Calculated properties

r2SCAN predicts that MnP-type PtSi(010) under a thin melt-quenched Al2O3 layer (layer of 49 atoms per nm², mean of 2 samples, 134 Å² surface cell) (remark: a learned potential made the layer) has a mean Pt-Al bond length between added atoms and the substrate of 2.58 Å, a mean Si-Al bond length between added atoms and the substrate of 2.62 Å and a mean Si-O bond length between added atoms and the substrate of 1.68 Å.